Computed values

Calculations on La-doped wurtzite Al$_{0.67}$Sc$_{0.33}$N with La on 8.33% of cation sites ((0001) film, +3% epitaxial strain, one Al$_{28}$Sc$_{16}$La$_{4}$N$_{48}$ SQS supercell) with LDA (remark: not checked against measurements) yield a static permittivity perpendicular to c (at fixed strain) of 12.08 and a static permittivity along c (at fixed strain) of 18.92.
Calculations on wurtzite GaN with 16.7% Sr and 16.7% Ge on the cation sublattice (cell and ions relaxed to zero stress, single Ga$_{32}$Sr$_{8}$Ge$_{8}$N$_{48}$ SQS cell) with LDA (remark: not checked against measurements; linear only in small fields) yield a static permittivity perpendicular to c (at fixed strain) of 11.94 and a static permittivity along c (at fixed strain) of 13.83.
With GGA-PBEsol, we obtain for wurtzite AlN with Li on 2.08% of the cation sites and Ti on 4.17% of the cation sites (stress-free, one quasi-random Al45Ti2LiN48 cell) a static permittivity perpendicular to c (at fixed strain) of 8.71 and a static permittivity along c (at fixed strain) of 10.65.
With GGA-PBEsol, we obtain for In-doped wurtzite AlN with In on 16.7% of cation sites ((0001) film, -1% epitaxial strain, one Al$_{40}$In$_{8}$N$_{48}$ SQS supercell) (remark: not checked against measurements) a static permittivity perpendicular to c (at fixed strain) of 8.77 and a static permittivity along c (at fixed strain) of 10.22.
Calculations on wurtzite AlN with Zn on 16.7% of the cation sites and Ti on 16.7% of the cation sites ((0001) film at -2% biaxial strain, one quasi-random Al32Zn8Ti8N48 cell) with r2SCAN+rVV10 (remark: not checked against measurements) yield a static permittivity perpendicular to c (at fixed strain) of 9.63 and a static permittivity along c (at fixed strain) of 11.46.
With r²SCAN, we obtain for wurtzite AlN with Zn on 8.33% of the cation sites and Zr on 8.33% of the cation sites ((0001) film at +3% biaxial strain, one quasi-random Al40Zn4Zr4N48 cell) (remark: not checked against measurements) a static permittivity perpendicular to c (at fixed strain) of 9.49 and a static permittivity along c (at fixed strain) of 12.77.
With GGA-PBEsol, we obtain for wurtzite GaN with Li on 8.33% of the cation sites and Si on 16.7% of the cation sites (stress-free, one quasi-random Ga36Si8Li4N48 cell) (remark: not checked against measurements) a static permittivity perpendicular to c (at fixed strain) of 10.24 and a static permittivity along c (at fixed strain) of 10.95.
With r²SCAN, we obtain for Lu-doped wurtzite Al$_{0.75}$Sc$_{0.25}$N with Lu on 12.5% of cation sites (cell and ions relaxed to zero stress, single Al$_{30}$Sc$_{12}$Lu$_{6}$N$_{48}$ SQS cell) a static permittivity perpendicular to c (at fixed strain) of 9.61 and a static permittivity along c (at fixed strain) of 13.75.
Calculations on wurtzite GaN with 8.33% Sr and 8.33% Si on the cation sublattice (cell and ions relaxed to zero stress, single Ga$_{40}$Sr$_{4}$Si$_{4}$N$_{48}$ SQS cell) with r2SCAN+rVV10 (remark: not checked against measurements) yield a static permittivity perpendicular to c (at fixed strain) of 10.47 and a static permittivity along c (at fixed strain) of 12.28.
Calculations on Y-doped wurtzite AlN with Y on 16.7% of cation sites ((0001) film, +3% epitaxial strain, one Al$_{40}$Y$_{8}$N$_{48}$ SQS supercell) with r²SCAN (remark: not checked against measurements) yield a static permittivity perpendicular to c (at fixed strain) of 9.79 and a static permittivity along c (at fixed strain) of 12.22.
Calculations on wurtzite AlN with 12.5% Li and 25% Si on the cation sublattice (cell and ions relaxed to zero stress, single Al$_{30}$Si$_{12}$Li$_{6}$N$_{48}$ SQS cell) with LDA yield a static permittivity perpendicular to c (at fixed strain) of 8.57 and a static permittivity along c (at fixed strain) of 10.28.
With GGA-PBEsol, we obtain for Ge-doped wurtzite Zn$_{0.67}$Mg$_{0.33}$O with Ge on 2.08% of cation sites and charge-compensating vacancies on 2.08% of cation sites (cell and ions relaxed to zero stress, single Zn$_{30}$Mg$_{16}$GeO$_{48}$ SQS cell) (remark: not checked against measurements) a static permittivity perpendicular to c (at fixed strain) of 8.19 and a static permittivity along c (at fixed strain) of 9.31.
Calculations on wurtzite AlN with 12.5% Ca and 12.5% Ti on the cation sublattice (cell and ions relaxed to zero stress, single Al$_{36}$Ca$_{6}$Ti$_{6}$N$_{48}$ SQS cell) with GGA-PBEsol yield a static permittivity perpendicular to c (at fixed strain) of 10.28 and a static permittivity along c (at fixed strain) of 12.51.
Calculations on La-doped wurtzite AlN with La on 16.7% of cation sites ((0001) film, +2% epitaxial strain, one Al$_{40}$La$_{8}$N$_{48}$ SQS supercell) with r2SCAN+rVV10 (remark: not checked against measurements) yield a static permittivity perpendicular to c (at fixed strain) of 11.65 and a static permittivity along c (at fixed strain) of 13.41.
With r2SCAN+rVV10, we obtain for wurtzite Zn0.67Mg0.33O with Li on 4.17% of the cation sites and compensating vacancies on 2.08% of the O sites (stress-free, one quasi-random Zn30Mg16Li2O47 cell) (remark: not checked against measurements) a static permittivity perpendicular to c (at fixed strain) of 7.08 and a static permittivity along c (at fixed strain) of 8.31.
Calculations on wurtzite AlN with 8.33% Zn and 8.33% Hf on the cation sublattice ((0001) film, -1% epitaxial strain, one Al$_{40}$Zn$_{4}$Hf$_{4}$N$_{48}$ SQS supercell) with LDA (remark: not checked against measurements) yield a static permittivity perpendicular to c (at fixed strain) of 8.76 and a static permittivity along c (at fixed strain) of 11.53.